DFT results

DFT-PBEsol gives InGaTe2 [P4/mmm] a near-Fermi-level density of states (DOS, window half-width ≈ 0.2 eV) of 0.447 states/eV per atom.

DFT (LDA) predicts that η2-AlCu (+2.4% strain along the [001] axis, no transverse cell relaxation) has a near-Fermi-level density of states (DOS, window half-width ≈ 0.2 eV) of 0.204 states/eV per atom, an elastic strain energy of 4.809 meV/atom and a uniaxial stress (tension positive) of 4.813 GPa.

revPBE predicts that B2 RuZr [Pm-3m] has a near-Fermi-level density of states (DOS, window half-width ≈ 0.2 eV) of 0.315 states/eV per atom and a mean Fermi speed of 5.927 10⁵ m/s.

vdW-DF-C09 predicts that AuSn4 [Ccce] has a near-Fermi-level density of states (DOS, window half-width ≈ 0.2 eV) of 0.433 states/eV per atom.

DFT (r2SCAN) gives AsCe2GaSb4 [I4mm] (-3.6% equibiaxial strain in (001)) a near-Fermi-level density of states (DOS, window half-width ≈ 0.2 eV) of 1.021 states/eV per atom, an elastic strain energy of 24.10 meV/atom and an average in-plane normal stress (+ tensile, − compressive) of -4.517 GPa.

PBE+D3(BJ) gives Cl6IrNi [C2] a near-Fermi-level density of states (DOS, window half-width ≈ 0.2 eV) of 0.639 states/eV per atom, a spin polarisation near the Fermi level of 82.29 % and a largest local spin magnetic moment μ_spin of 1.157 μB.

r2SCAN+D3(BJ)-ATM predicts that Ag3Ge2Zn3 [Pmm2] (+2.4% equibiaxial strain in (001)) has a near-Fermi-level density of states (DOS, window half-width ≈ 0.2 eV) of 0.328 states/eV per atom, an elastic strain energy of 4.127 meV/atom and an average in-plane normal stress (+ tensile, − compressive) of 1.420 GPa.

WC predicts that Mo5W2 [C2/m] (at 7.5 GPa) has a near-Fermi-level density of states (DOS, window half-width ≈ 0.2 eV) of 0.563 states/eV per atom.

DFT-PBE gives TaOSe [Cmmm] a near-Fermi-level density of states (DOS, window half-width ≈ 0.2 eV) of 0.503 states/eV per atom.

DFT-PBE gives Ni3PdSi4 [Pm] (+1.5% equibiaxial strain in (001)) a near-Fermi-level density of states (DOS, window half-width ≈ 0.2 eV) of 0.259 states/eV per atom.

DFT (r2SCAN) gives Ru [Fm-3m] (at 4 GPa) a near-Fermi-level density of states (DOS, window half-width ≈ 0.2 eV) of 1.035 states/eV per atom and a H − H_hcp of 130.8 meV/atom.

LAK gives Ni2RuSi6 [P-3m1] a near-Fermi-level density of states (DOS, window half-width ≈ 0.2 eV) of 0.231 states/eV per atom.

DFT (LDA) gives Ga3PdSr [Cmcm] (under uniaxial strain of +2% in the [100] direction) a near-Fermi-level density of states (DOS, window half-width ≈ 0.2 eV) of 0.313 states/eV per atom.

DFT (r2SCAN) predicts that Si5Sn3 [Cm] (at 8 GPa) has a near-Fermi-level density of states (DOS, window half-width ≈ 0.2 eV) of 0.102 states/eV per atom.

DFT-PBEsol predicts that MoNbN [P3m1] (on the lattice of TaNbN) has a near-Fermi-level density of states (DOS, window half-width ≈ 0.2 eV) of 0.671 states/eV per atom and a mean Fermi speed of 5.207 10⁵ m/s.

DFT-PBEsol predicts that AlAsGaN [P3m1] (in the unit cell of GaAlNP) has a near-Fermi-level density of states (DOS, window half-width ≈ 0.2 eV) of 0.079 states/eV per atom.